First-principles data

crystal; symmetry; theory; density [g cm⁻³]; energy relative to the most stable decomposition products [meV per atom]; atomization energy per atom [eV/atom]
scandium gallium nitride (ScGa7N8); Cm; DFT (r2SCAN); 5.70; 71; 4.66
magnesium mercury telluride (Mg3HgTe4); I-42m; DFT (r2SCAN); 4.76; 10; 2.67